HSE gives FeHP₂O₇(001) surface (#14) (top layer H, then Fe, from the bulk band edges) an ionization energy of 10.67 eV. HSE gives a random alloy of Cu2Cd0.667Zn0.333GeSe4 (I-42m) a bandgap to the lowest conduction state at the zone-edge wave vector (0.5, 0.5, 0) of 1.22 eV. HSE predicts that a vacant Pt site in Rb₂Pt₃S₄ (#69) (on the 8e position, fractional coordinates 0.25, 0.25, 0) has a (2+/0) defect level above the top of the valence band of 0.21 eV, a (2+/0) defect level below the bottom of the conduction band of 2.15 eV, a (0/-) defect level above the top of the valence band of 0.47 eV, a (0/-) defect level below the bottom of the conduction band of 1.90 eV, a (-/2-) defect level above the top of the valence band of 0.98 eV and a (-/2-) defect level below the bottom of the conduction band of 1.39 eV. r²SCAN gives paired Cu-on-In and In-on-Cu antisites in 3R-CuInO₂ (charge: 0) (remark: ends as another defect, in which an exchanged atom lies far from the site that it was given) an energy required to interchange two atoms on nearby lattice sites of 2.40 eV.